| formula | symmetry | system | functional | remark | ω_max(Γ) [cm⁻¹] |
|---|---|---|---|---|---|
| CsPdBr3 | C2/m | +3% biaxial strain in the (100) plane | r2SCAN+D3(BJ)-ATM | without LO-TO splitting | 258 |
| CdCu2GeSSe3 | Cm, no. 8 | - | BEEF-vdW | without LO-TO splitting | 308 |